We ran GFN1-xTB (tight binding) on NbSSe [P-3m1, #164] (remark: doubtful: it relaxed to a cell whose proportions differ from the given one's by over 8%) and found that its density of states within about 0.2 eV of the Fermi energy is 1.443 states/eV per atom.
When ZrAgZnC2 [I-4m2] is calculated with PET-OMAD-S (machine-learned potential), the lowest Γ-point phonon frequency excluding acoustic modes (imaginary reported as negative) is 70.83 cm^-1.